DFT results

Calculations on MgBi4O8 [P-1] (biaxially strained by -1% in the (001) plane) with HISS yield a calculated minimum direct energy gap of 2.834 eV, a strain energy per atom of 1.761 meV atom⁻¹ and a mean in-plane stress (negative in compression) of -1.911 GPa.
Calculations on CdTa2O6 (cadmium metatantalate) [Imm2] (cell parameters taken from ZnTa2O6) with r²SCAN yield a calculated minimum direct energy gap of 3.537 eV.